Computed values

1. the reaction SiHCl3* → SiHCl2* + Cl* on Si-terminated TaSi2(10-12) precovered with 17.7 Ta per nm², 1.53 nm² cell: rev-vdW-DF2 (remark: the layer has a lower arrangement that the search missed; the saddle is mainly another motion than the bond's breaking; further bonds break past the saddle) Si-Cl distance in the transition state (breaking bond) 2.13 Å, magnitude of the transition state's imaginary frequency (rigid slab) 97 cm-1, net Bader charge on the adsorbate in the transition state -0.34 e, zero-point correction to the forward barrier -0.03 eV
2. gas-phase dissociative electron attachment e⁻ + AsCl2(OiPr) → AsCl(OiPr) + Cl⁻: ωB97M-V//ωB97X-D3(BJ) (remark: not checked against measurements) thermochemical threshold energy at 0 K -0.18 eV
3. B-niobium(V) oxide in C2/c, vanadium on the niobium site: DD-RSH-CAM (remark: this charge state isn't settled) distance from the V atom to its nearest neighbour, O (charge 0) 1.59 Å, displacement of the V atom from the lattice site (charge 0) 0.03 Å, distance from the V atom to its nearest neighbour, O (charge -1) 1.63 Å, displacement of the V atom from the lattice site (charge -1) 0.10 Å, distance from the V atom to its nearest neighbour, O (charge -2) 1.92 Å, displacement of the V atom from the lattice site (charge -2) 0.17 Å
4. MFM capacitor at V = 0 (film: Pca21 Hf0.5Zr0.5O2 (001), both electrodes: TiN (111) with Ti termination), 8 cation planes thick, ordered alloy, rock-salt TiN strained to fit the film, abrupt single-domain model, polarization counted from cubic fluorite, with Nb in place of all the outermost cations and 1/2 O added for each outermost cation at its top interface, at the bottom electrode: TASK on r2SCAN+rVV10 geometries (remark: the same calculation in r2SCAN+rVV10 missed its lab check; includes any change in the interface's bonding) change in the electron barrier on polarization switching (pointing away from the electrode minus toward it) 0.73 eV
5. cubic carbon in Fd-3m, pair made of a substitutional aluminum atom and a substitutional oxygen atom, charge 0, spin 1/2, about Cs symmetry, nucleus: C with 4 C at 1.53 to 1.54 Å, 3.7 Å from the atom with the most spin, mean of 2 alike: DD-PBE0 on HSE06 geometries isotropic ¹³C hyperfine coupling a 11.5 MHz, axial ¹³C hyperfine coupling b (A∥ = a + 2b) 1.49 MHz, net spin on the atom (in its Voronoi cell) 0.011 electrons
6. AlH2Br on Al-terminated D0₂₃-ZrAl3(110): r2SCAN+rVV10//rev-vdW-DF2 (remark: the same calculation in rev-vdW-DF2 missed its lab check on binding energies) harmonic free energy of adsorption at 10 Pa (200 °C) -1.13 eV, harmonic free energy of adsorption at 10 Pa (300 °C) -0.87 eV, harmonic free energy of adsorption at 10 Pa (400 °C) -0.61 eV
7. reaction Hf(N(CH3)2)4(NH)* → Hf(N(CH3)2)3(NH)* + N(CH3)2* on Hf/N-terminated HfN(100): rev-vdW-DF2 Hf-N distance in the transition state (breaking bond) 3.67 Å, magnitude of the transition state's imaginary frequency (rigid slab) 139 cm-1, net Bader charge on the adsorbate in the transition state -1.54 e, zero-point correction to the forward barrier -0.04 eV
8. cubic InAl3P4 in P-43m, tungsten on the aluminum site, atomically ordered alloy: DD-RSH-CAM lowest stable charge -1 e
9. cubic copper in Fm-3m, Ge randomly substituted for Cu, N_defects/N_sites = 12.0/100: r2SCAN on PBEsol geometries rough share of the projected density of states at the Fermi level (on Cu) 88 %, rough share of the projected density of states at the Fermi level (on Ge) 12 %
10. a-Si3N4 surface model with 4.3 NH2 sites and 4.3 NH sites per nm², etch step (*N)2(*NH)SiF + HCl(g) → (*N)(*NH)SiClF + *NH (HCl breaking the Si-N back bond (to *N)), cleavage of the 1.78 Å bond of the Si initially coordinated by F at 1.61 Å and N at 1.70, 1.78 and 1.82 Å, cell area 1.16 nm²: RPBE//r2SCAN+rVV10 (remark: not checked against measurements; a proton is already shared or passed in the adsorbed state; one patch of a glass that a learned potential made; one site of one small amorphous model; the surface is metastable, as it has a lower form) adsorption energy before reaction (negative if bound) -0.61 eV
11. hydroxylated (-111) surface of monoclinic ZrO2 with 4.5 bridging OH groups per nm², Si atom (bonded to 2 H and 2 Cl, and to 2 O of the surface) of intact adsorbed SiH2Cl2, adsorbed at an areal density of 0.75/nm²: r2SCAN on r2SCAN+rVV10 geometries (remark: at best metastable, as a reacted form is lower; a bond of the surface opens) Bader charge of Si (ground state) 2.92 e, Bader charge of Si (with the core hole, counting its charge) 2.33 e, adsorbate's gain of Bader electrons with the core hole (which overstates the charge transfer) 0.41
12. a free-standing (101) film of 6 cation layers cut from tetragonal (P42/nmc) HfO2, indexed on a 3.6 × 3.6 × 5.2 Å cell, with 2 H2O taken up on each face, doped with 1 La for Hf and 1 interstitial H per 45 Å² cell, dopants in the second cation layer at the face with the lower vacuum level before doping: r2SCAN on r2SCAN+rVV10 geometries (remark: not checked against measurements; the doped film is only metastable; sensitive to the arrangement of H) change on doping in the vacuum-level step (face with the higher vacuum level before doping minus face with the lower vacuum level before doping) 0.86 eV
13. gallium solute at the Σ11[1-10](113) symmetrical tilt grain boundary in face-centered cubic aluminum, one solute per 0.93 nm² of GB, occupying the most loosely packed Al site: r2SCAN (remark: this method missed its lab check) segregation energy from a substitutional site in bulk Al (negative if bound) -0.05 eV
14. aqueous Si-Ge scission with NH2O⁻ as the etching species (SiH(OH)2-GeH3 cluster for SiGe), 3 added explicit waters, c(etchant) = 1 mol/L, along the associative path: ωB97M-V/SMD//B3LYP-D4 (remark: this method missed its lab check; the change with temperature is unreliable; ωB97M-V's barriers for Ge and SiGe are far above those from measured etch rates) Gibbs energy barrier at 80 °C (largest rise from the reactants or any minimum reached first) 43.5 kJ/mol, log10 of the Eyring rate per bond in s⁻¹ (80 °C, 1 mol/L of etchant) 6.4
15. clean Ta(110), ordered monolayer of C6H6O (R-OH → RO* + ½ H2, R = phenyl), grafting density 3.72 molecules/nm², 2 per simulation cell: rev-vdW-DF2 (remark: a ring has leant over, and binds through its carbons) mean number of bonds to the surface 8 per molecule, mean bond length from the molecule's O to the surface's Ta 2.25 Å, mean bond length from the molecule's C to the surface's Ta 2.45 Å
16. amorphous InGaO_x (In/Ga = 2/1), O atom (neighbours Ga at 2.00 Å (which has 5 O), In at 2.11 Å (6 O), In at 2.16 Å (6 O), In at 2.21 Å (5 O)), melt-quench model no. 7, without defects, 1 eV smearing, energy calibration from the experimental ZnO peak position: r2SCAN with half a core hole (remark: such values missed their lab check; a learned potential made the glass) onset of the O K-edge absorption (where the cross-section reaches 0.25 Mb) 531.65 eV, centroid of the O K-edge absorption (over 528 to 548 eV) 539.08 eV, peak energy of the O K-edge absorption (1st of 3 peaks) 534.0 eV, peak energy of the O K-edge absorption (2nd of 3 peaks) 537.4 eV, peak energy of the O K-edge absorption (3rd of 3 peaks) 540.1 eV
17. baddeleyite-type hafnia, pair made of fluorine on the oxygen site and lanthanum on the hafnium site, global-minimum configuration found for each charge state: HSE06 (remark: its two charges lie on unlike sites or axes; not checked against measurements) transition level above the valence band top at a hydrostatic volume change of -1.5% (0/-2) 5.602 eV, transition level above the valence band top at a hydrostatic volume change of +1.5% (0/-2) 5.601 eV, transition level above the valence band top at -2% biaxial strain in the (001) plane (0/-2) 5.575 eV, transition level above the valence band top at -1% strain under uniaxial stress along [100] (0/-2) 5.588 eV, transition level above the valence band top at +1% strain under uniaxial stress along [100] (0/-2) 5.590 eV
18. SiO2/GaN(1-100) interface with a nearby oxygen vacancy, 1.5 Å deep in the a-SiO2 layer measured from interface 1, bonded to 2 Si: HSE06 (remark: one site in one model; one charge is only metastable; the defect moves or rebonds away from this site; a nearby site is lower; a lower state of another sort isn't counted; this method missed its lab check; includes rebonding) vertical level above valence band of GaN (charge +1 to +2) 0.10 eV, mass-weighted displacement ΔQ between the charge states (+2/+1) 9.0 amu^½ Å
19. amorphous LaAlO3, reaction Al-O + H2S → Al-SH + H-O of one molecule with one Al-O bond, at one 1.76 Å bond picked as typical, with the attacked Al bonded to 4 O, and the leaving O to 2 Al and 1 La at angles of 120° and 134° to the bond: rev-vdW-DF2 on r2SCAN+rVV10 geometries (remark: the same calculation in r2SCAN+rVV10 missed its lab check on reaction energies; a learned potential made the glass; other bonds change too; the search is unsure in glasses with a metal; the molecule falls apart with no barrier; the attacked bond doesn't fully break) reaction energy (from the free gas and the empty glass, negative if favourable) 2.00 eV
20. zinc-blende GaAs in F-43m, Sn on Ga's site next to a vacancy of As, in its lowest form at each charge: HSE06 change in formation energy at a hydrostatic volume change of -1.5% (charge 0) -62 meV, change in formation energy at a hydrostatic volume change of +1.5% (charge 0) 42 meV, change in formation energy at +2% biaxial strain in the (001) plane in the most favourable orientation (charge 0) -67 meV, change in formation energy at -1% strain under uniaxial stress along [110] in the most favourable orientation (charge 0) -133 meV, change in formation energy at +1% strain under uniaxial stress along [110] in the most favourable orientation (charge 0) -28 meV
21. B penetration into Rh(100), 1.7 B/nm², most stable surface site → most stable subsurface site within the top 2.15 Å: rev-vdW-DF2 (remark: not checked against measurements) overall barrier (without zero-point energy) 1.32 eV, zero-point correction to the barrier -0.03 eV, rate prefactor (300 °C) 1.1e+13 s⁻¹
22. bilayer of GaSe-type GaInS2 (S-In-Ga-S from the bottom) on SnSe2 with its upper layer shifted 5/6 of the cell's long diagonal from AbC CbbC stacking, sites lettered bottom to top, anions in capitals, strained to a common lattice, AbC AccA at 1/3: r2SCAN+rVV10 (remark: not checked against measurements) energy relative to AbC AccA stacking 46.29 meV per unit cell, interlayer spacing between the facing atomic planes 3.520 Å, electrostatic potential step (vacuum above minus below) 332.6 mV
23. amorphous SiO2 surface with OSiMe3 and OH coverages of 2.1 and 2.1 nm⁻², respectively, etch step (*O)3Si(OSi(CH3)3) + HF(g) + NH3(g) → (*O)3SiF + NH3(g) + Si(CH3)3(OH)(g) (HF replacing OSi(CH3)3, with NH3 as the proton's relay), initial d(Si-O) = 1.59, 1.61, 1.65, 1.65 Å at the reacting Si, 1.59 Å bond broken, cell area 1.45 nm²: RPBE//r2SCAN+rVV10 (remark: not checked against measurements; one patch of a glass that a learned potential made; one site of one small amorphous model) co-adsorption energy of both molecules before reaction (negative if bound) -0.42 eV, reaction energy (from the separated reactants to the separated products) -0.69 eV, reaction energy (from the separated reactants to the adsorbed products, before desorption) -0.51 eV, desorption energy of both gaseous products -0.18 eV
24. cubic platinum dialuminide in Fm-3m, carbon at an interstitial site, energetically preferred kick-out site, C on the Pt site with the Pt atom pushed off-lattice, C coordinated by 5 Al: r2SCAN (remark: rough, from a coarse k-mesh) relaxation volume -3.7 Å³